First-principles data

## C<sub>6</sub>H<sub>6</sub> on CsCl-type RuSi(110) with mixed Ru/Si termination, periodic surface cell of 1.7 square nanometres
optB88-vdW//rev-vdW-DF2 results
remark: not checked against measurements
adsorption energy per adsorbate averaged over the adlayer, 0.6 per square nanometre, negative if bound: -0.65 eV
adsorption energy per adsorbate averaged over the adlayer, 1.2 per square nanometre, negative if bound: -0.58 eV

## an adlayer of AlF on Al/Rh-terminated RhAl(110), 1.01 nm² cell
RPBE//rev-vdW-DF2 results
remark: not checked against measurements; the surface itself rearranges
adsorption energy per adsorbate averaged over the adlayer, 8.9 per square nanometre, negative if bound: -2.38 eV

## adlayer of cymene on Ru(0001), 1.59 nm² cell, cymene: p-cymene
RPBE//rev-vdW-DF2 results
remark: not checked against measurements; a forced packing, past saturation
adsorption energy per adsorbate averaged over the adlayer, 2.5 per square nanometre, negative if bound: 1.55 eV

## an adlayer of NO on Ni/Si-terminated NiSi(010) (axes b < a < c), 1.16 nm² cell
optB88-vdW//rev-vdW-DF2 results
remark: not checked against measurements; at best metastable in rev-vdW-DF2
adsorption energy per adsorbate averaged over the adlayer, 13.9 per square nanometre, negative if bound: -1.46 eV

## Zn adlayer on the Cu(111) surface, periodic surface cell of 0.9 square nanometres
RPBE//rev-vdW-DF2 results
remark: not checked against measurements; lies above a mixture of thinner and denser layers in rev-vdW-DF2
adsorption energy per adsorbate averaged over the adlayer, 4.4 per square nanometre, negative if bound: -0.82 eV
adsorption energy per adsorbate averaged over the adlayer, 6.7 per square nanometre, negative if bound: -0.84 eV
adsorption energy per adsorbate averaged over the adlayer, 8.9 per square nanometre, negative if bound: -0.88 eV
adsorption energy per adsorbate averaged over the adlayer, 11.1 per square nanometre, negative if bound: -0.90 eV
adsorption energy per adsorbate averaged over the adlayer, 13.3 per square nanometre, negative if bound: -0.92 eV
adsorption energy per adsorbate averaged over the adlayer, 15.5 per square nanometre, negative if bound: -0.95 eV

## adsorbed CH<sub>3</sub> on the Co/Si-terminated (100) surface of CoSi, periodic surface cell of 1.17 square nanometres
RPBE//rev-vdW-DF2 results
remark: not checked against measurements; the surface itself rearranges
adsorption energy per adsorbate averaged over the adlayer, 11.1 per square nanometre, negative if bound: -0.90 eV
adsorption energy per adsorbate averaged over the adlayer, 11.9 per square nanometre, negative if bound: -0.75 eV

## adsorbed NO on the Hf/N-terminated (100) surface of HfN, periodic surface cell of 1.03 square nanometres
rev-vdW-DF2 results
remark: not checked against measurements; the surface itself rearranges; at best metastable in rev-vdW-DF2; a structure isn't fully relaxed; may be far too high, as forms that rebuild the surface were set aside
adsorption energy per adsorbate averaged over the adlayer, 7.8 per square nanometre, negative if bound: -2.42 eV

## an adlayer of CH3 on Si-terminated CoSi2(111), 1.12 nm² cell
rev-vdW-DF2 results
remark: not checked against measurements; the surface itself rearranges; at best metastable in rev-vdW-DF2; a forced packing, past saturation; the thin slab's top layer has slid
adsorption energy per adsorbate averaged over the adlayer, 11.7 per square nanometre, negative if bound: -1.67 eV

## an adlayer of NO on Mo(321), 1.11 nm² cell
rev-vdW-DF2 results
remark: the surface itself rearranges
adsorption energy per adsorbate averaged over the adlayer, 11.7 per square nanometre, negative if bound: -3.31 eV

## C<sub>6</sub>H<sub>6</sub> adlayer on the Si-terminated MoSi<sub>2</sub>(112) surface (tetragonal phase), periodic surface cell of 1.24 square nanometres
RPBE//rev-vdW-DF2 results
remark: not checked against measurements; the surface itself rearranges; a forced packing, past saturation
adsorption energy per adsorbate averaged over the adlayer, 3.2 per square nanometre, negative if bound: 2.10 eV

## an adlayer of CH3 on Al-terminated Al3Ta(110), 1.4 nm² cell
r²SCAN+rVV10//rev-vdW-DF2 results
remark: not checked against measurements
adsorption energy per adsorbate averaged over the adlayer, 0.7 per square nanometre, negative if bound: -1.94 eV
adsorption energy per adsorbate averaged over the adlayer, 2.9 per square nanometre, negative if bound: -1.86 eV
adsorption energy per adsorbate averaged over the adlayer, 4.3 per square nanometre, negative if bound: -1.82 eV
adsorption energy per adsorbate averaged over the adlayer, 5.7 per square nanometre, negative if bound: -1.77 eV
adsorption energy per adsorbate averaged over the adlayer, 7.2 per square nanometre, negative if bound: -1.72 eV
adsorption energy per adsorbate averaged over the adlayer, 8.6 per square nanometre, negative if bound: -1.65 eV

## layer of adsorbed CO on the Si-terminated PtSi(011) slab (axes labelled so that b < a < c), periodic surface cell of 1.58 square nanometres
r²SCAN+rVV10//rev-vdW-DF2 results
remark: not checked against measurements; at best metastable in rev-vdW-DF2; lies above a mixture of thinner and denser layers in rev-vdW-DF2
adsorption energy per adsorbate averaged over the adlayer, 10.1 per square nanometre, negative if bound: -0.37 eV

## 1,3-cyclohexadiene adsorbed on Ir(211), 1.82 nm² cell, chd: 1,3-cyclohexadiene
optB88-vdW//rev-vdW-DF2 results
remark: not checked against measurements
adsorption energy per adsorbate averaged over the adlayer, 3.8 per square nanometre, negative if bound: -1.70 eV

## an adlayer of tmeda on Al/Ni-terminated NiAl(110), 0.94 nm² cell, tmeda: tetramethylethylenediamine
RPBE//rev-vdW-DF2 results
remark: not checked against measurements
adsorption energy per adsorbate averaged over the adlayer, 1.1 per square nanometre, negative if bound: 0.15 eV
adsorption energy per adsorbate averaged over the adlayer, 2.1 per square nanometre, negative if bound: 0.31 eV

## Sc/Si-terminated ScSi(010) surface with a layer of adsorbed CO (lattice parameters c < a < b), periodic surface cell of 1.16 square nanometres
RPBE//rev-vdW-DF2 results
remark: not checked against measurements
adsorption energy per adsorbate averaged over the adlayer, 0.9 per square nanometre, negative if bound: -1.16 eV
adsorption energy per adsorbate averaged over the adlayer, 3.4 per square nanometre, negative if bound: -1.14 eV
adsorption energy per adsorbate averaged over the adlayer, 4.3 per square nanometre, negative if bound: -1.02 eV
adsorption energy per adsorbate averaged over the adlayer, 5.2 per square nanometre, negative if bound: -0.94 eV
adsorption energy per adsorbate averaged over the adlayer, 6.9 per square nanometre, negative if bound: -0.79 eV
adsorption energy per adsorbate averaged over the adlayer, 8.6 per square nanometre, negative if bound: -0.65 eV

## an adlayer of CH3 on Al-terminated γ-TiAl(110), 1.37 nm² cell
r²SCAN+rVV10//rev-vdW-DF2 results
remark: not checked against measurements; the surface itself rearranges; at best metastable in rev-vdW-DF2; the slab's lower magnetic state isn't used
adsorption energy per adsorbate averaged over the adlayer, 8.8 per square nanometre, negative if bound: -1.76 eV
adsorption energy per adsorbate averaged over the adlayer, 11.7 per square nanometre, negative if bound: -1.68 eV
adsorption energy per adsorbate averaged over the adlayer, 14.6 per square nanometre, negative if bound: -1.23 eV

## C<sub>6</sub>H<sub>6</sub> adlayer on the Si-terminated WSi<sub>2</sub>(112) surface (tetragonal phase), periodic surface cell of 1.66 square nanometres
optB88-vdW//rev-vdW-DF2 results
remark: not checked against measurements
adsorption energy per adsorbate averaged over the adlayer, 0.6 per square nanometre, negative if bound: -1.00 eV
adsorption energy per adsorbate averaged over the adlayer, 1.2 per square nanometre, negative if bound: -0.98 eV
adsorption energy per adsorbate averaged over the adlayer, 1.8 per square nanometre, negative if bound: -0.89 eV
adsorption energy per adsorbate averaged over the adlayer, 2.4 per square nanometre, negative if bound: -0.83 eV

## adlayer of cod on Al-terminated θ-CuAl2(001), 1.46 nm² cell, cod: 1,5-cyclooctadiene
RPBE//rev-vdW-DF2 results
remark: not checked against measurements
adsorption energy per adsorbate averaged over the adlayer, 0.7 per square nanometre, negative if bound: -0.29 eV
adsorption energy per adsorbate averaged over the adlayer, 2.7 per square nanometre, negative if bound: -0.07 eV

## C<sub>6</sub>H<sub>6</sub> adlayer on Al-terminated Al<sub>3</sub>Ti(110), periodic surface cell of 1.4 square nanometres
rev-vdW-DF2 results
remark: not checked against measurements; the surface itself rearranges; at best metastable in rev-vdW-DF2; a forced packing, past saturation
adsorption energy per adsorbate averaged over the adlayer, 4.3 per square nanometre, negative if bound: 1.21 eV

## AlF adsorbed on W(110), periodic surface cell of 1.14 square nanometres
RPBE//rev-vdW-DF2 results
remark: not checked against measurements
adsorption energy per adsorbate averaged over the adlayer, 0.9 per square nanometre, negative if bound: -2.41 eV
adsorption energy per adsorbate averaged over the adlayer, 7.0 per square nanometre, negative if bound: -2.68 eV
adsorption energy per adsorbate averaged over the adlayer, 8.8 per square nanometre, negative if bound: -2.64 eV
adsorption energy per adsorbate averaged over the adlayer, 10.5 per square nanometre, negative if bound: -2.59 eV
adsorption energy per adsorbate averaged over the adlayer, 11.4 per square nanometre, negative if bound: -2.56 eV
adsorption energy per adsorbate averaged over the adlayer, 12.3 per square nanometre, negative if bound: -2.52 eV

## overlayer of PF<sub>3</sub> on Si-terminated MnP-type RhSi(011) (axes b < a < c), periodic surface cell of 1.58 square nanometres
r²SCAN+rVV10//rev-vdW-DF2 results
remark: not checked against measurements
adsorption energy per adsorbate averaged over the adlayer, 4.4 per square nanometre, negative if bound: -1.38 eV
adsorption energy per adsorbate averaged over the adlayer, 5.1 per square nanometre, negative if bound: -1.36 eV

## adsorbed CO on the Al/Sc-terminated (111) surface of Al<sub>3</sub>Sc, periodic surface cell of 1.16 square nanometres
RPBE//rev-vdW-DF2 results
remark: not checked against measurements; the surface itself rearranges; at best metastable in rev-vdW-DF2; lies above a mixture of thinner and denser layers in rev-vdW-DF2
adsorption energy per adsorbate averaged over the adlayer, 11.2 per square nanometre, negative if bound: -0.26 eV

## CO adsorbed on Pt(111), periodic surface cell of 1.29 square nanometres
rev-vdW-DF2 results
remark: the surface itself rearranges; a forced packing, past saturation
adsorption energy per adsorbate averaged over the adlayer, 15.5 per square nanometre, negative if bound: -0.87 eV

## an adlayer of atomic Zn on Rh(111), 1.01 nm² cell
optB88-vdW//rev-vdW-DF2 results
remark: not checked against measurements; at best metastable in rev-vdW-DF2; lies above a mixture of thinner and denser layers in rev-vdW-DF2
adsorption energy per adsorbate averaged over the adlayer, 17.9 per square nanometre, negative if bound: -1.58 eV

## CH<sub>3</sub> adlayer on Si-terminated NbSi<sub>2</sub>(10-12), periodic surface cell of 1.53 square nanometres
optB88-vdW//rev-vdW-DF2 results
remark: not checked against measurements; the surface itself rearranges
adsorption energy per adsorbate averaged over the adlayer, 6.5 per square nanometre, negative if bound: -2.36 eV
adsorption energy per adsorbate averaged over the adlayer, 7.8 per square nanometre, negative if bound: -2.23 eV
adsorption energy per adsorbate averaged over the adlayer, 9.1 per square nanometre, negative if bound: -2.09 eV

## CO adsorbed on Ni(111), periodic surface cell of 0.85 square nanometres
optB88-vdW//rev-vdW-DF2 results
remark: not checked against measurements; lies above a mixture of thinner and denser layers in rev-vdW-DF2
adsorption energy per adsorbate averaged over the adlayer, 10.6 per square nanometre, negative if bound: -1.77 eV

## CH<sub>3</sub> adlayer on Si-terminated NiSi<sub>2</sub>(111), periodic surface cell of 1.15 square nanometres
optB88-vdW//rev-vdW-DF2 results
remark: not checked against measurements
adsorption energy per adsorbate averaged over the adlayer, 0.9 per square nanometre, negative if bound: -2.69 eV
adsorption energy per adsorbate averaged over the adlayer, 3.5 per square nanometre, negative if bound: -2.61 eV
adsorption energy per adsorbate averaged over the adlayer, 5.2 per square nanometre, negative if bound: -2.58 eV
adsorption energy per adsorbate averaged over the adlayer, 7.8 per square nanometre, negative if bound: -2.53 eV

## CH<sub>3</sub>-covered Si/Ti-terminated C54-TiSi<sub>2</sub>(131) (a < b < c setting), periodic surface cell of 1.11 square nanometres
optB88-vdW//rev-vdW-DF2 results
remark: not checked against measurements; the surface itself rearranges; at best metastable in rev-vdW-DF2; a forced packing, past saturation
adsorption energy per adsorbate averaged over the adlayer, 12.7 per square nanometre, negative if bound: -1.42 eV

## adsorbed NO on the N/Ti-terminated (100) surface of TiN, periodic surface cell of 1.07 square nanometres
optB88-vdW//rev-vdW-DF2 results
remark: not checked against measurements
adsorption energy per adsorbate averaged over the adlayer, 0.9 per square nanometre, negative if bound: -2.00 eV
adsorption energy per adsorbate averaged over the adlayer, 3.7 per square nanometre, negative if bound: -1.70 eV
adsorption energy per adsorbate averaged over the adlayer, 7.5 per square nanometre, negative if bound: -1.69 eV
adsorption energy per adsorbate averaged over the adlayer, 9.3 per square nanometre, negative if bound: -1.69 eV
adsorption energy per adsorbate averaged over the adlayer, 11.2 per square nanometre, negative if bound: -1.70 eV
adsorption energy per adsorbate averaged over the adlayer, 15.8 per square nanometre, negative if bound: -1.40 eV

## an adlayer of NO on Si-terminated TiSi(210) (axes b < c < a), 0.97 nm² cell
optB88-vdW//rev-vdW-DF2 results
remark: not checked against measurements
adsorption energy per adsorbate averaged over the adlayer, 1.0 per square nanometre, negative if bound: -3.24 eV
adsorption energy per adsorbate averaged over the adlayer, 2.1 per square nanometre, negative if bound: -3.27 eV
adsorption energy per adsorbate averaged over the adlayer, 4.1 per square nanometre, negative if bound: -3.21 eV
adsorption energy per adsorbate averaged over the adlayer, 7.2 per square nanometre, negative if bound: -2.64 eV

## NO adlayer on Al-terminated RuAl(100), periodic surface cell of 1.07 square nanometres
optB88-vdW//rev-vdW-DF2 results
remark: not checked against measurements; the surface itself rearranges; at best metastable in rev-vdW-DF2; the program warned about an electronic state
adsorption energy per adsorbate averaged over the adlayer, 12.1 per square nanometre, negative if bound: -2.50 eV